{"formula": "CoNiMn2", "sg": "P4/mmm", "xc": "AM05", "remark": "doubtful: it includes the strain energy of another functional's geometry", "mixing energy relative to NiMn and CoMn in the Pm-3m structure [meV atom⁻¹]": 6.796}